First-principles data

optB88-vdW on rev-vdW-DF2 geometries predicts that an ordered monolayer of the carboxylic acid C11H5F17O2 (R-COOH → RCOO* + ½ H2, R = 1H,1H,2H,2H-perfluorodecyl) on pristine Co(0001) (3.81 molecules/nm², 2 per cell) (remark: not checked against measurements; uncertain by about 0.2 μB) has a change in slab spin moment due to the molecular overlayer (ferromagnetic state) of -0.1 μB per molecule. optB88-vdW on rev-vdW-DF2 geometries predicts that an ordered monolayer of the phosphonic acid C8H19O3P (R-PO(OH)2 → RPO3* + H2, R = octyl) on pristine Ni(111) (3.85 molecules/nm², 1 per cell) (remark: not checked against measurements; uncertain by about 0.2 μB) has a change in slab spin moment due to the molecular overlayer (ferromagnetic state) of 0.6 μB per molecule.